| crystal | symmetry | case | functional | remark | result |
|---|---|---|---|---|---|
| HfZrO4 | Pc | Y on Zr's site, net spin 2 μB at charge +1 and 1 μB at charge 0 | HISS | the same atoms are lower as another defect; the host also self-traps holes; such values missed their lab check | Franck-Condon photoionization energy for hole release from charge +1 2.34 eV |
| o-hafnium oxide | Pca21 | Zr substitutional on Hf, net magnetization 0 μB (q = 0), 1 μB (q = -1) | HSE06 | such energies were too low in their lab check | Franck-Condon photoionization energy for electron release from charge -1 1.41 eV; vertical optical emission energy, defect to valence band, charge -1 before capture 4.68 eV |